DFT results

Task: estimate the r2SCAN+rVV10 result for a neutral Pt vacancy in CoPtZn2 [P4/mmm] (32-atom cell).
Answer: density of states within about 0.4 eV of the Fermi level 0.295 states/eV per atom, spin polarisation near the Fermi level -12.75 %, net spin moment of the cell 12.05 μB and largest spin moment on one atom 1.700 μB